Simulation summary

Task: estimate the r²SCAN result for Fe4Co [I4/mmm].
Answer: calculated VBM–CBM gap 0.0 eV

Q: What does r2SCAN+rVV10 give for InAuTe2 [I-42m]?
A: The D_calc is 7.06 g cm⁻³, the energy relative to competing phases is 8 meV atom⁻¹ and the cohesive energy E_c is 3.14 eV/atom.